Q: What does r2SCAN+U give for MnPtF6 (space group Fm-3m)?
A: The magnetization M is 0.0 Bohr magnetons per atom.

Task: estimate the DFT (PBE) result for Cs1 Mn1 Sb1 (space group P4/nmm, tetragonal).
Answer: magnetization M 0.0 Bohr magnetons per atom

Q: What does DFT (r2SCAN) give for Ba5 F10 Mn2 Te2 (space group R-3m, rhombohedral)?
A: The magnetization M is 0.0 Bohr magnetons per atom.

Task: estimate the DFT (r2SCAN) result for C2 S4 Sc3 Zr3 (space group P-6m2, hexagonal) (remark: the magnetic order is undecided).
Answer: magnetization M 0.1 Bohr magnetons per atom

Task: estimate the r2SCAN+U result for F3 K1 Ti1 (space group C2/m, monoclinic).
Answer: magnetization M 0.0 Bohr magnetons per atom

Q: What does r2SCAN+rVV10 give for K2BaPtSe5 (space group P21/m)?
A: The magnetization M is 0.0 Bohr magnetons per atom.

Q: What does r2SCAN+rVV10 give for Ba2 Bi1 I1 O3 (space group C2/m, monoclinic)?
A: The magnetization M is 0.0 Bohr magnetons per atom.

Q: What does DFT (LDA) give for LaPtSn (space group P63/mmc)?
A: The magnetization M is 0.0 Bohr magnetons per atom.

Q: What does DFT (PBE) give for CsRb4Au5 (space group I4/m)?
A: The magnetization M is 0.0 Bohr magnetons per atom.

Task: estimate the hybrid DFT (HSE06) result for KAl2(BO3)2F (space group R32).
Answer: magnetization M 0.0 Bohr magnetons per atom

Task: estimate the DFT (r2SCAN) result for Al2 Rh2 V1 (space group P4mm, tetragonal).
Answer: magnetization M 0.0 Bohr magnetons per atom

Q: What does DFT (PBE) give for double perovskite Gd2ZnTiO6?
A: The magnetization M is 0.0 Bohr magnetons per atom.

Q: What does r2SCAN+U+rVV10 give for Cl6 Co1 Hf1 (space group P-31c, trigonal)?
A: The magnetization M is 0.0 Bohr magnetons per atom.

Q: What does DFT (r2SCAN) give for H1 Se2 Y1 (space group P2_1/m, monoclinic)?
A: The magnetization M is 0.0 Bohr magnetons per atom.

Q: What does DFT (r2SCAN) give for Co1 Mn1 N4 Si2 (space group I-4, tetragonal)?
A: The magnetization M is 0.2 Bohr magnetons per atom.

Q: What does DFT (r2SCAN) give for Ca2 In1 (space group Pnma, orthorhombic)?
A: The magnetization M is 0.0 Bohr magnetons per atom.